amorphous In-Ga-Zn-O (In:Ga:Zn = 2:2:1), In atom (bonded to 6 O; 3.95 Å from the defect) at interstitial H (charge +1; as a hydroxyl; nearest metals Zn at 2.5 Å, Zn at 2.6 Å, Ga at 2.7 Å, In at 2.7 Å and In at 2.9 Å) | r2SCAN meta-GGA (remark: not checked against measurements; a learned potential made the glass; without the cell's charged background, about 0.2 eV higher per unit of positive charge; with the core hole its sign may differ) | In 1s binding energy shift in the initial-state approximation, relative to the In mean in the pristine film: 0.19 eV | initial-state chemical shift of the In 1s XPS binding energy from the same atom's defect-free value: 0.01 eV
the reaction cyclo[CCHCHCHCHCH]* → CHCHCHCHCHC* on Si-terminated tetragonal MoSi2(112) | harmonic transition-state theory on RPBE//rev-vdW-DF2 (remark: the surface itself rearranges; a much lower path may exist) | log10 kf(200 °C) in s⁻¹: -17.2 | log10 kf(300 °C) in s⁻¹: -12.1 | log10 kf(400 °C) in s⁻¹: -8.4 | log10 kr (s⁻¹) for the reverse reaction at 300 °C: -0.8
zinc-blende SiGe, C-vacancy pair (C(Si)–V(Si)), an ordered alloy, charge -1, spin 1/2, about Cs symmetry, nucleus: Ge with 3 Si at 2.42 to 2.45 Å, 3.38 Å from the atom with the most spin | r2SCAN on HSE06 geometries (remark: the ground state is unsure; may be spin-contaminated; rough, as it's sensitive to the k-mesh; the isotropic part lacks core polarization) | isotropic hyperfine coupling A_iso of the ⁷³Ge nucleus: -104 MHz | b(⁷³Ge) (hyperfine tensor with A∥ = a + 2b): -3.24 MHz
monoclinic HfO2, interstitial Ti (Ti(i)), net magnetization 0 μB (q = +4), 1 μB (q = +3) | r2SCAN meta-GGA (remark: the host also self-traps holes; such energies were too low in their lab check) | vertical emission energy for radiative hole capture at charge state +3: 0.39 eV | vertical photoionization energy for hole emission from charge state +4: 2.77 eV
the gas-phase reaction WOF4(AsH3) → WOF4 + AsH3 | PBE0-D3(BJ) | length of the W-As bond to the dissociating ligand before dissociation: 3.076 Å | Wiberg-Mayer bond order to the leaving group (total): 0.19 | relaxed force constant of the breaking bond: 27 N/m | q_Bader(leaving ligand) in the reactant: 0.11 e | non-ZPE-corrected dissociation energy to fragments in their unrelaxed geometries: 51 kJ/mol
gamma-CuBr (space group F-43m) | RPBE//rev-vdW-DF2 (remark: not checked against measurements) | formation energy (from solid Cu and Br₂ gas): -0.23 eV per atom
wurtzite Zn0.67Mg0.33O with Y on 12.5% of the cation sites and compensating vacancies on 6.25% of the cation sites, stress-free, one quasi-random Zn23Mg16Y6O48 cell, single domain | r2SCAN+rVV10 (remark: this method missed its lab check; uncertain, as one strain is very soft) | d33: 23.7 pm/V | d31: -11.2 pm/V | d15: -19.0 pm/V
Al(N(CH3)3) adsorbed on Al-terminated RuAl(100) | rev-vdW-DF2 | net charge of the adsorbed species by Bader analysis: -0.22 e | work function change upon adsorption at one adsorbate per 1.07 nm²: -0.80 eV | highest adsorbate normal-mode frequency (harmonic approximation): 3027 cm^-1
a single Ru adatom at a close-packed step of W(110) | r2SCAN+rVV10 (remark: the slab's magnetism may be an artefact) | minimum W distance at the step's foot: 2.41 Å | Bader charge at the foot of the step: -0.66 e | absolute value of the Hirshfeld magnetic moment at the step's foot: 0.02 μ_B
a-InGaZnO4 (cooling rate 270 K/ps), H atom (of a hydroxyl; nearest O at 0.974 and 2.37 Å; its O has Ga at 1.95 Å (which has 4 O), In at 2.29 Å (6 O)) at interstitial H (charge -1; as a hydroxyl; nearest metals Ga at 2.4 Å, In at 2.5 Å, Zn at 2.6 Å, In at 2.7 Å and Zn at 2.7 Å) | r2SCAN meta-GGA (remark: such values missed their lab check, which had only other elements; a learned potential made the glass; it may ionize in a larger cell; metals trap two of the electrons, and in HSE06 such forms are almost never as stable as charge +1; includes a lasting rearrangement of the glass) | ²H quadrupole coupling C_Q (eQV_zz/h): 0.274 MHz | EFG tensor asymmetry: 0.06
In5Bi3 (space group I4/mcm), r2SCAN structure | LAK + Boltzmann transport with a constant mean free path (remark: the same calculation in r2SCAN missed its lab check; without dispersion, so weakly bound layers or chains may lie too far apart; a component's sign depends on the scattering that is assumed; may not be converged) | weak-field ordinary Hall coefficient at 295 K with the magnetic field along the a axis: -4.58 ×10⁻¹⁰ m³/C | RH (ordinary, B → 0, B ∥ c, T = 295 K, negative if electron-like): -0.766 ×10⁻¹⁰ m³/C | directionally averaged low-field Hall coefficient R0 at T = 295 K: -3.31 ×10⁻¹⁰ m³/C
clean Ru(0001), reaction SiH3(NiPr2) → SiH2(NiPr2)* + H* (SiH3(NiPr2) = (diisopropylamino)silane) at a full inhibitor layer of aniline (bound by aniline → C6H6N* + ½ H2; 1.9 per nm²), cell footprint 1.57 nm² | r2SCAN+rVV10 | partial charge of the reacting Ru atom at the transition state from Bader analysis: -0.12 e | partial charge of the reacting Si atom at the transition state from Bader analysis: 1.84 e | partial charge of the reacting H atom at the transition state from Bader analysis: -0.23 e
one Rh atom on free-standing monolayer 1H-MoTe2 with two Te vacancies, one in each face and as close as they can be | rev-vdW-DF2 on r2SCAN+rVV10 geometries (remark: the same calculation in r2SCAN+rVV10 missed its lab check) | −ΔE_ads at the most stable site, relative to the free atom: 5.29 eV | ETS (through-sheet penetration, free atom = 0): -4.75 eV | relative energy of the deepest site (zero: adatom on pristine sheet): -1.91 eV | transition-state energy for passing through the sheet, relative to an adatom on the pristine sheet: -1.38 eV
zinc-blende AlAs (space group F-43m), interstitial Fe, neutral, 2 unpaired electrons | PBEsol (partly with r2SCAN force constants) + T-matrix and Boltzmann transport (remark: the same calculation in r2SCAN missed its lab check; leaves out scattering by the defect's spin or reorientation) | defect concentration nd that lowers κL by 10% at 300 K: 9.7e+18 per cm³ | defect concentration nd that lowers κL by 50% at 300 K: 1.3e+20 per cm³
Mg on Ga's site in free-standing monolayer GaSe | HSE06 hybrid DFT (remark: such values missed their lab check) | (0/+) CTL above the VBM: 0.53 eV | (0/+) CTL below the CBM: 2.31 eV | position of the +1/0 defect transition level relative to E_vac: -5.78 eV | (-/0) CTL above the VBM: 1.15 eV | (-/0) CTL below the CBM: 1.70 eV | position of the 0/-1 defect transition level relative to E_vac: -5.17 eV
amorphous Al2O3 with 7.2 OH per nm², reaction O-H* + MoO2Cl2 → O-MoO2Cl* + HCl at a full inhibitor layer of butyltrihydroxysilane (bound by Si(nBu)(OH)3 + OH* → SiC4H11O3* + H2O; 3.6 per nm²), 1.11 nm² cell | optB88-vdW//r2SCAN+rVV10 (remark: not checked against measurements; from a constrained structure, not a true saddle; one patch of a glass that a learned potential made; the slab has a lower form) | apparent barrier (transition state vs. separated reactants): 0.38 eV | activation energy from the adsorbed state: 1.09 eV
gaseous WH4⁻, quartet, anion of: tungsten tetrahydride | ωB97X-D3(BJ) | W–H interatomic distance (central atom to ligand): 1.783 Å | smallest hydrogen–tungsten–hydrogen angle: 86 degrees | max. bond angle H-W-H: 123 degrees
rutile TiO2 with 2 Al for Ti and 2 interstitial Li in 8 formula units, lowest arrangement found, stress-free, space group C2 | HSE06 on r2SCAN+rVV10 geometries (remark: not checked against measurements) | computed energy gap: 3.95 eV
clean Si(100)-p(2×2) with buckled dimers, reaction PH2(tBu) → PH2* + tBu* (PH2(tBu) = (tert-butyl)phosphine), cell footprint 1.18 nm² | HSE06-D3(BJ)//r2SCAN+rVV10 (remark: not checked against measurements) | energy of the adsorbed products relative to the separated reactants: -3.07 eV
gas-phase dissociative ionization e⁻ + AlMe3(thf) → AlMe2(thf)⁺ + CH3 + 2 e⁻, thf: tetrahydrofuran | B2GP-PLYP-D3(BJ)//ωB97X-D3(BJ) (remark: not checked against measurements) | thermodynamic threshold energy at 0 K: 8.02 eV
[Mn(NH3)4(H2O)2]3+ cation in aqueous media, octahedral, S = 2 | ωB97M-V/SMD//B3LYP-D4 with 12 explicit outer waters | Σq_IAO(outer H2O): 0.53 e
Sn substituting for Al at the Σ5 (310)[001] symmetric tilt grain boundary in CsCl-type NiAl, 1.29 solute atoms per nm² | RPBE (remark: not checked against measurements) | segregation energy from the same sort of site in bulk NiAl (negative if bound) at the most stable site: -0.80 eV
gas-phase reaction [Cd(OH)2]2 → 2 Cd(OH)2 | a collision-limit estimate on ωB97M-V//PBE0-D3(BJ) (remark: not checked against measurements; a structure keeps a stray imaginary mode) | common logarithm of an upper bound on the high-pressure-limit rate constant in s⁻¹ at 200 °C: 1.3 | common logarithm of an upper bound on the high-pressure-limit rate constant in s⁻¹ at 300 °C: 4.2 | common logarithm of an upper bound on the high-pressure-limit rate constant in s⁻¹ at 400 °C: 6.2
Mo(321) with adsorbed cyclo-CCHCH(O)CHCHCH | optB88-vdW//rev-vdW-DF2 (remark: the same calculation in rev-vdW-DF2 missed its lab check) | formation energy E_f with respect to gaseous H2O, CH4 and H2: 4.46 eV
ZrNiAl-type HfRuP, (11-20) single crystal, in-plane transport perpendicular to [0001], fully diffuse surface scattering (p = 0) | PBEsol + a Boltzmann size-effect model (remark: not checked against measurements; its bulk resistivity comes from a calculation that missed its lab check; the lattice has imaginary phonons at 295 K in one or more functionals; the mean free path is too short for Boltzmann transport to be reliable) | thin-film resistivity at 295 K and 5 nm thickness: 451 μΩ·cm | thin-film resistivity at 295 K and 10 nm thickness: 437 μΩ·cm | thin-film resistivity at 295 K and 20 nm thickness: 430 μΩ·cm
initially bare InP(110), after adsorbing 0.7 HCl per nm², 1.47 nm² cell | r2SCAN+rVV10 | number of severed backbonds in the slab cell: 0.0
hydrogen interstitial (H_i) in a-In-Ga-Zn-O with In:Ga:Zn = 2:1:3, 162-atom supercell, sample 7 | HSE06 (relaxed in HSE06) + transition-state theory with r2SCAN prefactors (remark: a learned potential made the glass; the activation energy is too high, to judge by measurements) | log₁₀(D / cm² s⁻¹) at 100 °C for EF = E_CBM, including trapping at q = -1: -18.1 | log₁₀(D / cm² s⁻¹) at 200 °C for EF = E_CBM, including trapping at q = -1: -14.6 | log₁₀(D / cm² s⁻¹) at 300 °C for EF = E_CBM, including trapping at q = -1: -12.3 | log₁₀(D / cm² s⁻¹) at 400 °C for EF = E_CBM, including trapping at q = -1: -10.7
CoSi (space group P213), free-standing 0.66 nm thick (100) film, 12 atomic planes, Co/Si-terminated top and bottom, each cut 0.87 Å above the next Co/Si plane, 300 K, J ∥ higher-σ in-plane <100> axis | r2SCAN meta-GGA (remark: not checked against measurements; magnetic here, unlike the bulk, perhaps spuriously; functionals differ widely on its moments) | ballistic conductance normalised to width: 3.45 G₀/nm | ballistic conductance per unit cross-sectional area: 0.407 ×10¹⁵ S/m² | ballistic conductance per area normalized to the bulk value: 6.19 | relative conductivity σ/σ_bulk (constant-τ approximation, same τ for both): 10.6 | majority-spin fraction of the ballistic conductance: 58 %
fluorine-on-oxygen substitutional defect in amorphous indium-gallium-zinc oxide (In:Ga:Zn molar ratio of 1:4:1), avg. over sites | DD-PBE0 (remark: a learned potential made the glass; not checked against measurements; some of its traps are shallow in r2SCAN, and may ionise in a larger cell) | (-/+) CTL below the CBM: -0.02 eV
ZrO2:Ca (Pca2₁, 6.25% cation-site substitution, 3.12% of O sites vacant for charge balance), zero stress, single Zr30Ca2O62 SQS cell, homogeneous polarization switching with polar and spacer layers interchanged | HSE06 on r2SCAN+rVV10 geometries (remark: not checked against measurements; the polar phase is strongly distorted; includes an atom's hop to another site) | polarization reversal barrier: 31.4 meV per formula unit
gas-phase dissociative ionization e⁻ + GeMe(NH2) → Ge(NH2)⁺ + CH3 + 2 e⁻ | CCSD(T)//ωB97X-D3(BJ) (remark: not checked against measurements) | thermodynamic threshold energy at 0 K: 9.59 eV
HfSiO4 (space group I41/amd), vacancy of O next to a vacancy of Si, charge -2 | r2SCAN meta-GGA | Q_O (Bader, single atom at r = 5.5 Å from the defect centre): -1.49 e